Calculated properties

[DFT-HSE06] Nb2IrSi2 [P4/mbm], (100) surface, 6.1 Å film: vacuum work function = 4.60 eV
[DFT-r2SCAN] (001) Mo₂V surface [C2/m, No. 12], 13.1 Å slab: vacuum work function = 4.59 eV
[DFT-r2SCAN] (010) In₄BaSb₂ surface [C2/m, No. 12], 12.7 Å slab: vacuum work function = 3.84 eV
[DFT-HSE06] TaNi4P2 [P42/mnm], (001) surface, 7.0 Å film: vacuum work function = 4.83 eV